Calculated properties

When BaSrO₂ (R3̄m, #166) is calculated with DFT-r2SCAN, the maximum eigenvalue of the hole effective-mass tensor is 2.019 mₑ and the VB1–VB2 splitting at the VBM is 0.03 eV. We ran DFT-r2SCAN on LiBeB (P21/m) and found that its heat of formation is -0.13 eV per atom.